DFT results

Compound & Method & Remark & Result \\
\hline
amorphous aluminum lanthanum oxide (Al0.65La0.35O1.5) & r2SCAN+rVV10 & a learned potential made the glass & harmonic specific heat at 100 K 0.192 J/(g K); harmonic specific heat at 150 K 0.293 J/(g K); harmonic specific heat at 200 K 0.377 J/(g K); harmonic specific heat at 250 K 0.442 J/(g K); harmonic specific heat at 300 K 0.492 J/(g K); harmonic specific heat at 400 K 0.560 J/(g K) \\
amorphous aluminum phosphorus oxide (P/(Al+P) = 0.25) & r2SCAN+rVV10 & a learned potential made the glass & harmonic specific heat at 100 K 0.241 J/(g K); harmonic specific heat at 150 K 0.403 J/(g K); harmonic specific heat at 200 K 0.546 J/(g K); harmonic specific heat at 250 K 0.664 J/(g K); harmonic specific heat at 300 K 0.760 J/(g K); harmonic specific heat at 400 K 0.899 J/(g K) \\
amorphous Al69Si26B5 oxide & r2SCAN+rVV10 & a learned potential made the glass & harmonic specific heat at 100 K 0.238 J/(g K); harmonic specific heat at 150 K 0.406 J/(g K); harmonic specific heat at 200 K 0.553 J/(g K); harmonic specific heat at 250 K 0.675 J/(g K); harmonic specific heat at 300 K 0.775 J/(g K); harmonic specific heat at 400 K 0.919 J/(g K) \\
amorphous zinc germanium tungsten oxide (Ge/(Zn+Ge+W) = 0.26, W/(Zn+Ge+W) = 0.2) & r2SCAN+rVV10 & a learned potential made the glass & harmonic specific heat at 500 K 0.498 J/(g K); harmonic specific heat at 600 K 0.515 J/(g K) \\
amorphous Si80B20 oxynitride with 30% N & r2SCAN+rVV10 & a learned potential made the glass & harmonic specific heat at 100 K 0.230 J/(g K); harmonic specific heat at 150 K 0.383 J/(g K); harmonic specific heat at 200 K 0.518 J/(g K); harmonic specific heat at 250 K 0.636 J/(g K); harmonic specific heat at 300 K 0.738 J/(g K); harmonic specific heat at 400 K 0.895 J/(g K) \\
amorphous Ge–As–Te–Se (15 at.% Ge, 27 at.% As, 15 at.% Te and 43 at.% Se) & r2SCAN+rVV10 & a learned potential made the glass & harmonic specific heat at 500 K 0.291 J/(g K); harmonic specific heat at 600 K 0.292 J/(g K) \\
amorphous gallium zinc oxide (Zn/(Ga+Zn) = 0.05) & r2SCAN+rVV10 & a learned potential made the glass & harmonic specific heat at 100 K 0.202 J/(g K); harmonic specific heat at 150 K 0.304 J/(g K); harmonic specific heat at 200 K 0.384 J/(g K); harmonic specific heat at 250 K 0.445 J/(g K); harmonic specific heat at 300 K 0.491 J/(g K); harmonic specific heat at 400 K 0.551 J/(g K) \\
amorphous WTaB (atomic ratio W:Ta:B = 50:10:40) & r2SCAN & a learned potential made the glass & harmonic specific heat at 100 K 0.0969 J/(g K); harmonic specific heat at 150 K 0.126 J/(g K); harmonic specific heat at 200 K 0.147 J/(g K); harmonic specific heat at 250 K 0.162 J/(g K); harmonic specific heat at 300 K 0.174 J/(g K); harmonic specific heat at 400 K 0.189 J/(g K) \\
amorphous aluminum silicon titanium oxide (Si/(Al+Si+Ti) = 0.16, Ti/(Al+Si+Ti) = 0.11) & r2SCAN+rVV10 & a learned potential made the glass & harmonic specific heat at 500 K 0.977 J/(g K); harmonic specific heat at 600 K 1.03 J/(g K) \\
amorphous Ge–Si–Se (40 at.% Ge, 27 at.% Si and 33 at.% Se) & r2SCAN+rVV10 & a learned potential made the glass & harmonic specific heat at 500 K 0.383 J/(g K); harmonic specific heat at 600 K 0.387 J/(g K) \\
amorphous hafnium tellurium oxide (Hf0.42Te0.58O2) & r2SCAN+rVV10 & a learned potential made the glass & harmonic specific heat at 500 K 0.371 J/(g K); harmonic specific heat at 600 K 0.383 J/(g K) \\
amorphous hafnium titanium oxide (Hf0.51Ti0.49O2) & r2SCAN+rVV10 & a learned potential made the glass & harmonic specific heat at 100 K 0.146 J/(g K); harmonic specific heat at 150 K 0.227 J/(g K); harmonic specific heat at 200 K 0.292 J/(g K); harmonic specific heat at 250 K 0.342 J/(g K); harmonic specific heat at 300 K 0.378 J/(g K); harmonic specific heat at 400 K 0.425 J/(g K) \\
amorphous As–Te–Se (42 at.% As, 23 at.% Te and 35 at.% Se) & r2SCAN+rVV10 & a learned potential made the glass & harmonic specific heat at 100 K 0.206 J/(g K); harmonic specific heat at 150 K 0.241 J/(g K); harmonic specific heat at 200 K 0.257 J/(g K); harmonic specific heat at 250 K 0.265 J/(g K); harmonic specific heat at 300 K 0.270 J/(g K); harmonic specific heat at 400 K 0.275 J/(g K) \\
amorphous SiC (atomic ratio Si:C = 67:33, 2.352 g/cm3) & r2SCAN+rVV10 & a learned potential made the glass & harmonic specific heat at 100 K 0.229 J/(g K); harmonic specific heat at 150 K 0.405 J/(g K); harmonic specific heat at 200 K 0.552 J/(g K); harmonic specific heat at 250 K 0.667 J/(g K); harmonic specific heat at 300 K 0.754 J/(g K); harmonic specific heat at 400 K 0.870 J/(g K) \\
amorphous Ga55In23Zn22 oxide & r2SCAN+rVV10 & a learned potential made the glass & harmonic specific heat at 100 K 0.199 J/(g K); harmonic specific heat at 150 K 0.290 J/(g K); harmonic specific heat at 200 K 0.359 J/(g K); harmonic specific heat at 250 K 0.411 J/(g K); harmonic specific heat at 300 K 0.450 J/(g K); harmonic specific heat at 400 K 0.499 J/(g K) \\
amorphous niobium titanium oxide (Ti/(Nb+Ti) = 0.24) & r2SCAN+rVV10 & a learned potential made the glass & harmonic specific heat at 100 K 0.208 J/(g K); harmonic specific heat at 150 K 0.318 J/(g K); harmonic specific heat at 200 K 0.404 J/(g K); harmonic specific heat at 250 K 0.469 J/(g K); harmonic specific heat at 300 K 0.517 J/(g K); harmonic specific heat at 400 K 0.580 J/(g K) \\
amorphous As–Sb–Se (7 at.% As, 9 at.% Sb and 84 at.% Se) & r2SCAN+rVV10 & a learned potential made the glass & harmonic specific heat at 100 K 0.222 J/(g K); harmonic specific heat at 150 K 0.258 J/(g K); harmonic specific heat at 200 K 0.275 J/(g K); harmonic specific heat at 250 K 0.284 J/(g K); harmonic specific heat at 300 K 0.289 J/(g K); harmonic specific heat at 400 K 0.295 J/(g K) \\
amorphous SiAlON (29.1 at.% Si, 7.7 at.% Al, 49.9 at.% O and 13.3 at.% N) & r2SCAN+rVV10 & a learned potential made the glass & harmonic specific heat at 500 K 0.975 J/(g K); harmonic specific heat at 600 K 1.04 J/(g K) \\
amorphous AlYSiON (25.5 at.% Al, 11 at.% Y, 5.9 at.% Si, 39.1 at.% O and 18.4 at.% N) & r2SCAN+rVV10 & a learned potential made the glass & harmonic specific heat at 100 K 0.203 J/(g K); harmonic specific heat at 150 K 0.335 J/(g K); harmonic specific heat at 200 K 0.448 J/(g K); harmonic specific heat at 250 K 0.540 J/(g K); harmonic specific heat at 300 K 0.612 J/(g K); harmonic specific heat at 400 K 0.712 J/(g K) \\
amorphous C72Si21H7 at 1.979 g/cm³ & r2SCAN+rVV10 & a learned potential made the glass & harmonic specific heat at 100 K 0.205 J/(g K); harmonic specific heat at 150 K 0.370 J/(g K); harmonic specific heat at 200 K 0.529 J/(g K); harmonic specific heat at 250 K 0.672 J/(g K); harmonic specific heat at 300 K 0.799 J/(g K); harmonic specific heat at 400 K 1.01 J/(g K) \\
amorphous Co86B7Zr7 & r2SCAN & a learned potential made the glass & harmonic specific heat at 500 K 0.415 J/(g K); harmonic specific heat at 600 K 0.420 J/(g K) \\
amorphous Si0.115C0.808N0.077:H (22 at.% H, 2.760 g/cm3) & r2SCAN+rVV10 & a learned potential made the glass; the glass is under strong stress & harmonic specific heat at 100 K 0.121 J/(g K); harmonic specific heat at 150 K 0.266 J/(g K); harmonic specific heat at 200 K 0.428 J/(g K); harmonic specific heat at 250 K 0.594 J/(g K); harmonic specific heat at 300 K 0.755 J/(g K); harmonic specific heat at 400 K 1.04 J/(g K) \\
amorphous titanium niobium oxide (Nb/(Ti+Nb) = 0.08) & r2SCAN+rVV10 & a learned potential made the glass & harmonic specific heat at 500 K 0.791 J/(g K); harmonic specific heat at 600 K 0.821 J/(g K) \\
amorphous C at 3.079 g/cm³ & r2SCAN+rVV10 & a learned potential made the glass & harmonic specific heat at 100 K 0.0497 J/(g K); harmonic specific heat at 150 K 0.153 J/(g K); harmonic specific heat at 200 K 0.301 J/(g K); harmonic specific heat at 250 K 0.470 J/(g K); harmonic specific heat at 300 K 0.645 J/(g K); harmonic specific heat at 400 K 0.962 J/(g K) \\
amorphous zirconium aluminum hafnium oxide (Al/(Zr+Al+Hf) = 0.33, Hf/(Zr+Al+Hf) = 0.1) & r2SCAN+rVV10 & a learned potential made the glass & harmonic specific heat at 100 K 0.169 J/(g K); harmonic specific heat at 150 K 0.274 J/(g K); harmonic specific heat at 200 K 0.360 J/(g K); harmonic specific heat at 250 K 0.425 J/(g K); harmonic specific heat at 300 K 0.474 J/(g K); harmonic specific heat at 400 K 0.537 J/(g K) \\
amorphous boron aluminum yttrium oxide (B0.45Al0.32Y0.23O1.5) & r2SCAN+rVV10 & a learned potential made the glass & harmonic specific heat at 100 K 0.245 J/(g K); harmonic specific heat at 150 K 0.380 J/(g K); harmonic specific heat at 200 K 0.492 J/(g K); harmonic specific heat at 250 K 0.584 J/(g K); harmonic specific heat at 300 K 0.660 J/(g K); harmonic specific heat at 400 K 0.774 J/(g K) \\
amorphous As–Sb–Se–S (31 at.% As, 26 at.% Sb, 18 at.% Se and 25 at.% S) & r2SCAN+rVV10 & a learned potential made the glass & harmonic specific heat at 500 K 0.317 J/(g K); harmonic specific heat at 600 K 0.319 J/(g K) \\
amorphous Ge–Te–Se (14 at.% Ge, 36 at.% Te and 50 at.% Se) & r2SCAN+rVV10 & a learned potential made the glass & harmonic specific heat at 500 K 0.257 J/(g K); harmonic specific heat at 600 K 0.258 J/(g K) \\
amorphous Fe71Ta17B12 & r2SCAN & a learned potential made the glass & harmonic specific heat at 100 K 0.181 J/(g K); harmonic specific heat at 150 K 0.244 J/(g K); harmonic specific heat at 200 K 0.279 J/(g K); harmonic specific heat at 250 K 0.300 J/(g K); harmonic specific heat at 300 K 0.313 J/(g K); harmonic specific heat at 400 K 0.328 J/(g K) \\
amorphous Co–B (81 at.% Co and 19 at.% B) & r2SCAN & a learned potential made the glass & harmonic specific heat at 100 K 0.224 J/(g K); harmonic specific heat at 150 K 0.319 J/(g K); harmonic specific heat at 200 K 0.375 J/(g K); harmonic specific heat at 250 K 0.410 J/(g K); harmonic specific heat at 300 K 0.433 J/(g K); harmonic specific heat at 400 K 0.460 J/(g K) \\
amorphous Co–Zr–Ta–Fe (63 at.% Co, 14 at.% Zr, 12 at.% Ta and 11 at.% Fe) & r2SCAN & a learned potential made the glass; some cells are partly ordered & harmonic specific heat at 100 K 0.195 J/(g K); harmonic specific heat at 150 K 0.251 J/(g K); harmonic specific heat at 200 K 0.278 J/(g K); harmonic specific heat at 250 K 0.292 J/(g K); harmonic specific heat at 300 K 0.300 J/(g K); harmonic specific heat at 400 K 0.308 J/(g K) \\
amorphous Ge–Sb–Se (49 at.% Ge, 18 at.% Sb and 33 at.% Se) & r2SCAN+rVV10 & a learned potential made the glass & harmonic specific heat at 500 K 0.293 J/(g K); harmonic specific heat at 600 K 0.295 J/(g K) \\